* rhombohedral SrCo(SeO4)2 (R-3): r2SCAN+U heat of formation -1.44 eV per atom
* rhombohedral CaIrZnGe (R3m): DFT-r2SCAN heat of formation -0.50 eV per atom
* monoclinic K3Ac2PuO6 (C2/m): DFT-r2SCAN heat of formation -2.75 eV per atom
* monoclinic C6H16Cl2CuN8O2S2 (P2_1/c): r2SCAN+rVV10 heat of formation -0.28 eV per atom
* orthorhombic La2GaGe (Amm2): DFT-r2SCAN heat of formation -0.86 eV per atom
* triclinic ordered KSbSe1.5S0.5 (P1): r2SCAN+rVV10 heat of formation -0.82 eV per atom
* triclinic C7H9AuN4S2 (P-1): r2SCAN+rVV10 heat of formation 0.01 eV per atom
* Ti2NbRh (P4/mmm): DFT-r2SCAN heat of formation -0.45 eV per atom
* monoclinic Sc4PSeS2 (P2/m): DFT-r2SCAN heat of formation -1.97 eV per atom
* triclinic C26H32F2S2 (P-1): r2SCAN+rVV10 heat of formation -0.15 eV per atom
* triclinic MnCu2Zn8 (P-1): DFT-r2SCAN heat of formation -0.04 eV per atom
* tetragonal Yb5Au3 (I4/mcm): DFT-r2SCAN heat of formation -0.79 eV per atom